Calculated properties

We ran DFT (r2SCAN) on orthorhombic NbFeP2 (space group Pnma) and found that its log moment slope with log volume is 2.42 and its hydrostatic bulk modulus is 159 GPa.

We ran r²SCAN shifted to the HSE06 gap on orthorhombic SrScCmO4 (space group Cmc21) and found that its onset of direct absorption at 1 per μm is 5.09 eV, its calculated onset above band gap is 0.13 eV, its onset of direct absorption at 10 per μm is 5.32 eV, its direct absorption at 589 nm is 0.00 per μm and its efficiency of an ideal solar cell 0.5 μm thick by direct absorption is 0.0 %.

We ran DFT (r2SCAN) on monoclinic Mg4Ag2In5 (space group P2/m) (remark: metallic, and in good metals electrons carry most of the heat) and found that its bulk over shear modulus is 2.33, its longitudinal sound speed is 3.71 km/s, its transverse sound speed is 1.94 km/s, its mean sound speed is 2.17 km/s, its Debye temperature is 231 K and its minimum lattice thermal conductivity is 0.54 W/(m K).

When orthorhombic Sr2Pt5Si4 (space group Fmmm) is calculated with DFT (r2SCAN), the unscreened plasma energy of free electrons is 3.98 eV, the least unscreened plasma energy over polarisations is 2.85 eV, the lowest plasmon is 16.75 eV, the plasmonic quality −ε1/ε2 at 633 nm is 0.20, the sunlight absorbed by an opaque piece is 45 % and the daylight through a 10 nm film is 41 %.